[r²SCAN] Zr2Co3Si4 (Cmce, no. 64): average interband ε₂ between 800 and 2500 nm = 33